| Compound | Space group | Theory | Remark | Frequency-doubling coefficient d33 [pm/V] | Frequency-doubling coefficient d31 [pm/V] |
|---|---|---|---|---|---|
| wurtzite cadmium selenide | P63mc | r²SCAN | signs depend on the cell's orientation | 31.5 | -14.4 |
| BBi3O9Te | P63 | r²SCAN | signs depend on the cell's orientation | -6.91 | -1.57 |